According to PBE, for the best-conducting or the mean polarisation, MgPt2Al2 (space group #164) (wavelength: 633, thickness: 10) has an energy of the lowest plasmon for the best-conducting or the mean polarisation of 15.91 eV.
According to PBEsol, for the best-conducting or the mean polarisation, Sr5Au4 (space group #14) (wavelength: 633, thickness: 10) (remark: above a zero of ε1 at 2.89 eV that is too damped to count) has an energy of the lowest plasmon for the best-conducting or the mean polarisation of 7.85 eV.
At the r²SCAN+rVV10, for the best-conducting or the mean polarisation level, Y2C (space group Fd-3m) shows an energy of the lowest plasmon for the best-conducting or the mean polarisation of 12.67 eV.
At the r²SCAN, for the best-conducting or the mean polarisation level, LiCu2Ge (space group #225) shows an energy of the lowest plasmon for the best-conducting or the mean polarisation of 2.12 eV.